DFT results

Formula	Case	Theory	Remark	Result
gaseous Nb(SH)2	name: bis(sulfanyl)niobium	B2GP-PLYP-D3(BJ)//ωB97X-D3(BJ)	not checked against measurements	ionization energy without geometry relaxation 7.66 eV; first adiabatic ionization energy 7.20 eV
gaseous InMeF	name: fluoro(methyl)indium	B2GP-PLYP-D3(BJ)//ωB97X-D3(BJ)	not checked against measurements	ionization energy without geometry relaxation 8.18 eV; first adiabatic ionization energy 7.18 eV; vertical EA 1.56 eV; adiabatic electron affinity E$_{ea}$ 1.89 eV; vertical electron detachment energy of the anion 2.05 eV
gaseous CI3	name: triiodomethyl radical	ωB97M-V//ωB97X-D3(BJ)	not checked against measurements	ionization energy without geometry relaxation 7.54 eV; vertical EA 1.39 eV; adiabatic electron affinity E$_{ea}$ 2.38 eV; vertical electron detachment energy of the anion 3.14 eV
gaseous WCpH	name: (cyclopentadienyl)hydridotungsten	ωB97M-V//ωB97X-D3(BJ)	not checked against measurements	ionization energy without geometry relaxation 6.47 eV; first adiabatic ionization energy 6.31 eV; vertical EA 0.71 eV; adiabatic electron affinity E$_{ea}$ 0.77 eV; vertical electron detachment energy of the anion 0.75 eV
gaseous HfF2(NH3)	name: amminedifluorohafnium	CCSD(T)//ωB97X-D3(BJ)	not checked against measurements; the spin-orbit correction may lower a closed shell slightly too much	ionization energy without geometry relaxation 6.48 eV; first adiabatic ionization energy 6.12 eV; vertical EA 0.23 eV; AEA (anion consists of loosely bound fragments) 0.14 eV
gaseous AlMe(NEt2)	name: (diethylamido)(methyl)aluminium	B2GP-PLYP-D3(BJ)//ωB97X-D3(BJ)	not checked against measurements	ionization energy without geometry relaxation 6.98 eV; first adiabatic ionization energy 5.73 eV; vertical EA 0.59 eV; adiabatic electron affinity E$_{ea}$ 0.94 eV; vertical electron detachment energy of the anion 1.19 eV
gaseous CClBr2	name: dibromochloromethyl radical	PBE0-D3(BJ)//ωB97X-D3(BJ)	not checked against measurements	ionization energy without geometry relaxation 8.28 eV; vertical EA 0.87 eV; adiabatic electron affinity E$_{ea}$ 2.06 eV; vertical electron detachment energy of the anion 3.12 eV
gaseous PdCp(allyl)	name: (allyl)(cyclopentadienyl)palladium	PBE0-D3(BJ)//ωB97X-D3(BJ)	not checked against measurements	ionization energy without geometry relaxation 7.06 eV; first adiabatic ionization energy 6.81 eV; EA_ad (rearranged anion structure) 0.47 eV; VDE of the anion after isomerisation 1.27 eV
gaseous In(EtCp)Me	name: (ethylcyclopentadienyl)(methyl)indium	ωB97M-V//ωB97X-D3(BJ)	not checked against measurements	ionization energy without geometry relaxation 6.42 eV; first adiabatic ionization energy 5.62 eV; vertical EA 1.10 eV; EA_ad (rearranged anion structure) 1.81 eV; VDE of the anion after isomerisation 2.50 eV
gaseous MoO2(acac)2	name: bis(acetylacetonato)dioxomolybdenum	B2GP-PLYP-D3(BJ)//ωB97X-D3(BJ)	not checked against measurements	ionization energy without geometry relaxation 8.79 eV; first adiabatic ionization energy 8.13 eV; vertical EA 0.16 eV; adiabatic electron affinity E$_{ea}$ 1.00 eV; vertical electron detachment energy of the anion 1.37 eV
gaseous Mg(vinyl)Cl	name: chloro(vinyl)magnesium	CCSD(T)//ωB97X-D3(BJ)	not checked against measurements	ionization energy without geometry relaxation 9.95 eV; first adiabatic ionization energy 9.07 eV; adiabatic electron affinity E$_{ea}$ 0.64 eV; vertical electron detachment energy of the anion 1.31 eV
gaseous CuH2	name: copper dihydride	r2SCAN-D4//ωB97X-D3(BJ)	not checked against measurements	ionization energy without geometry relaxation 9.83 eV; vertical electron detachment energy of the anion 2.73 eV
gaseous SnCl3(NSi2H6)	name: trichloro(disilylamido)tin	B2GP-PLYP-D3(BJ)//ωB97X-D3(BJ)	not checked against measurements	ionization energy without geometry relaxation 10.10 eV; vertical EA 0.93 eV; adiabatic electron affinity E$_{ea}$ 2.25 eV; vertical electron detachment energy of the anion 3.71 eV
gaseous SiCl(NH2)3	name: triaminochlorosilane	CCSD(T)//ωB97X-D3(BJ)	not checked against measurements	ionization energy without geometry relaxation 9.65 eV; first adiabatic ionization energy 9.10 eV
gaseous ZrF2(OH)	name: difluoro(hydroxo)zirconium	ωB97M-V//ωB97X-D3(BJ)	not checked against measurements	ionization energy without geometry relaxation 7.56 eV; first adiabatic ionization energy 7.31 eV; vertical EA 0.63 eV; adiabatic electron affinity E$_{ea}$ 0.72 eV; vertical electron detachment energy of the anion 1.01 eV
gaseous CrO2Br2	name: dibromodioxochromium	ωB97M-V//ωB97X-D3(BJ)	not checked against measurements; the double hybrid and the other functionals disagree	ionization energy without geometry relaxation 10.93 eV
gaseous Ru(CO)2(NH3)	name: amminedicarbonylruthenium	r2SCAN-D4//ωB97X-D3(BJ)	not checked against measurements	ionization energy without geometry relaxation 6.78 eV; first adiabatic ionization energy 6.73 eV; vertical EA 0.62 eV; adiabatic electron affinity E$_{ea}$ 0.79 eV; vertical electron detachment energy of the anion 0.86 eV
gaseous MoSF	name: fluorosulfidomolybdenum	PBE0-D3(BJ)//ωB97X-D3(BJ)	not checked against measurements	ionization energy without geometry relaxation 8.75 eV; first adiabatic ionization energy 8.49 eV; vertical EA 1.30 eV
gaseous Ge(CH2SiMe3)Cl3	name: trichloro(trimethylsilylmethyl)germane	PBE0-D3(BJ)//ωB97X-D3(BJ)	not checked against measurements	ionization energy without geometry relaxation 10.10 eV; first adiabatic ionization energy 9.41 eV; adiabatic electron affinity E$_{ea}$ 1.31 eV; vertical electron detachment energy of the anion 3.15 eV
gaseous GeCl(OH)3	name: chlorotrihydroxygermane	r2SCAN-D4//ωB97X-D3(BJ)	not checked against measurements	ionization energy without geometry relaxation 11.06 eV; first adiabatic ionization energy 10.69 eV; adiabatic electron affinity E$_{ea}$ 1.00 eV; vertical electron detachment energy of the anion 3.08 eV
gaseous VH4	name: vanadium tetrahydride	r2SCAN-D4//ωB97X-D3(BJ)	not checked against measurements	ionization energy without geometry relaxation 9.34 eV; IP_ad (cation rearranges during geometry optimization) 6.89 eV; vertical EA 2.08 eV; adiabatic electron affinity E$_{ea}$ 2.38 eV; vertical electron detachment energy of the anion 2.56 eV
gaseous LaI2	name: lanthanum diiodide	PBE0-D3(BJ)//ωB97X-D3(BJ)	-	ionization energy without geometry relaxation 5.90 eV
gaseous BH(OH)	name: hydrido(hydroxo)boron	CCSD(T)//ωB97X-D3(BJ)	not checked against measurements	ionization energy without geometry relaxation 8.35 eV; first adiabatic ionization energy 6.95 eV; adiabatic electron affinity E$_{ea}$ 0.13 eV; vertical electron detachment energy of the anion 0.38 eV
gaseous TaF2Cl3	name: trichlorodifluorotantalum	PBE0-D3(BJ)//ωB97X-D3(BJ)	not checked against measurements	ionization energy without geometry relaxation 12.01 eV; first adiabatic ionization energy 10.54 eV; vertical EA 1.51 eV; adiabatic electron affinity E$_{ea}$ 2.25 eV; vertical electron detachment energy of the anion 2.72 eV
gaseous Ru(C6H6)(chd)	name: (benzene)(1,3-cyclohexadiene)ruthenium	B2GP-PLYP-D3(BJ)//ωB97X-D3(BJ)	not checked against measurements	ionization energy without geometry relaxation 7.13 eV; first adiabatic ionization energy 6.54 eV
gaseous Al(OMe)3	name: trimethoxoaluminium	r2SCAN-D4//ωB97X-D3(BJ)	not checked against measurements	ionization energy without geometry relaxation 9.30 eV; IP_ad (cation rearranges during geometry optimization) 8.88 eV
gaseous AlH(OMe)2	name: hydridodimethoxoaluminium	ωB97M-V//ωB97X-D3(BJ)	not checked against measurements	ionization energy without geometry relaxation 10.35 eV; first adiabatic ionization energy 9.72 eV
gaseous SiMe(NHMe)	name: methyl(methylamido)silicon	PBE0-D3(BJ)//ωB97X-D3(BJ)	not checked against measurements	ionization energy without geometry relaxation 8.05 eV; first adiabatic ionization energy 7.59 eV
gaseous POCl	name: chlorooxophosphorus	ωB97M-V//ωB97X-D3(BJ)	not checked against measurements	ionization energy without geometry relaxation 11.23 eV; first adiabatic ionization energy 11.04 eV; vertical EA 0.94 eV; adiabatic electron affinity E$_{ea}$ 1.28 eV; vertical electron detachment energy of the anion 1.59 eV
gaseous B(OMe)2	name: dimethoxoboron	B2GP-PLYP-D3(BJ)//ωB97X-D3(BJ)	not checked against measurements	ionization energy without geometry relaxation 7.82 eV; first adiabatic ionization energy 5.93 eV; vertical EA 0.08 eV; adiabatic electron affinity E$_{ea}$ 0.35 eV; vertical electron detachment energy of the anion 0.70 eV
gaseous GeH3(OtBu)	name: (tert-butoxy)germane	B2GP-PLYP-D3(BJ)//ωB97X-D3(BJ)	not checked against measurements	ionization energy without geometry relaxation 9.75 eV; first adiabatic ionization energy 9.12 eV
gaseous GaF2	name: gallium difluoride	PBE0-D3(BJ)//ωB97X-D3(BJ)	not checked against measurements	ionization energy without geometry relaxation 10.54 eV; first adiabatic ionization energy 9.30 eV; vertical EA 2.36 eV; adiabatic electron affinity E$_{ea}$ 2.79 eV; vertical electron detachment energy of the anion 3.21 eV